Computed values

* AgBr, sheet: GGA-PBEsol electron affinity (EA) 4.52 eV
* CuCr4FeS8 in F-43m: GGA-PBEsol total magnetic moment per atom 0.51 μ_B/atom; vs experimental value: Fe0.5Cu0.5Cr2S4 (alloy, cation-ordered spinel, F-43m): saturation moment per atom = 0.247 μB (298 K, room temperature, not low-temperature saturation, vibrating sample magnetometer)
* Pb3ZrTi2O9 in P4mm, tetragonal: GGA-PBE a-axis length 3.916 angstrom, theoretical density 7.299 g/cm^3, average nearest-neighbor distance ⟨dNN⟩ 2.034 angstrom
* Ta3WC4 in C2/m, monoclinic, -1.5% isotropic strain within the (001) plane: PET-OMAD-S (machine-learned potential) energy relative to the unstrained structure 8.989 meV/atom, direction-averaged in-plane stress σip (positive for tension) -9.049 GPa
* ScGa2AlN4 in P-42m, tetragonal, under 12 GPa: GGA-PBEsol static k value 10.2
* Mg2SnSiN4 in I-4, tetragonal: GGA-PBEsol formation enthalpy -0.85 eV/atom
* ordered WGe0.5Si1.5 in Cmmm, orthorhombic, uniaxial strain ε = -2% along [100]: GGA-PBEsol DOS near EF (about ±0.4 eV) 0.170 states/eV per atom, energy relative to the unstrained structure 6.487 meV/atom, σ_uniaxial (tensile > 0) -7.714 GPa
* CaLi2 in Imma: GGA-PBEsol theoretical density 1.097 g/cm^3, average nearest-neighbor distance ⟨dNN⟩ 3.051 angstrom, a-axis length 4.886 angstrom, cell length b 7.798 angstrom, cell length c 8.575 angstrom, average Li-site bond length (4 nearest neighbors) 2.894 angstrom